First-principles data

Within DFT (r2SCAN), the (110) surface of GaO (Imm2) (ending in O over Ga) is found to have a change in distance of the outermost O atoms from the slab midplane on relaxation of -0.05 angstrom.
Within r2SCAN+U, a (001) slab of orthorhombic neodymium orthoferrite (terminated by 2 O over O) is found to have a change in distance of the outermost O atoms from the slab midplane on relaxation of -0.24 angstrom.